{"compound": "orthorhombic Nb6O", "space_group": "Fddd", "method": "PBEsol", "total magnetic moment per atom [μB/atom]": 0.0}